First-principles data

Q: What does a fit to the RPA's screening (on r2SCAN's bands) give for orthorhombic (NH₄)₂S₄ (P2₁2₁2)?
A: The inverse screening length μ is 1.16 Å⁻¹.

Q: What does a fit to the RPA's screening (on r2SCAN's bands) give for hexagonal Pb₂CdF₆ (P-62m)?
A: The inverse screening length μ is 1.38 Å⁻¹.

Q: What does a fit to the RPA's screening (on r2SCAN's bands) give for defect chalcopyrite HgGa₂Te₄?
A: The inverse screening length μ is 1.16 Å⁻¹.

Task: estimate the a fit to the RPA's screening (on r2SCAN's bands) result for LiAlSiS4 (I-4).
Answer: inverse screening length μ 1.23 Å⁻¹

Task: estimate the a fit to the RPA's screening (on r2SCAN's bands) result for hexagonal Be₇Se₄S₃ (P6₃).
Answer: inverse screening length μ 1.30 Å⁻¹

Q: What does a fit to the RPA's screening (on r2SCAN's bands) give for tetragonal CsSrTeCl (P4/nmm)?
A: The inverse screening length μ is 1.16 Å⁻¹.

Q: What does a fit to the RPA's screening (on r2SCAN's bands) give for rhombohedral CsGeCl3 (R3m)?
A: The inverse screening length μ is 1.17 Å⁻¹.

Q: What does a fit to the RPA's screening (on r2SCAN's bands) give for trigonal Na₂AgBr₃ (P-3m1)?
A: The inverse screening length μ is 1.20 Å⁻¹.

Task: estimate the a fit to the RPA's screening (on r2SCAN's bands) result for trigonal Li₂AgI₃ (P-3m1).
Answer: inverse screening length μ 1.20 Å⁻¹

Task: estimate the a fit to the RPA's screening (on r2SCAN's bands) result for tetragonal Li₂BaAs₂ (I4/mmm).
Answer: inverse screening length μ 1.18 Å⁻¹

Task: estimate the a fit to the RPA's screening (on r2SCAN's bands) result for rock-salt AgCl (Fm-3m).
Answer: inverse screening length μ 1.37 Å⁻¹

Task: estimate the a fit to the RPA's screening (on r2SCAN's bands) result for Be5Se3S2 (Cmc21).
Answer: inverse screening length μ 1.29 Å⁻¹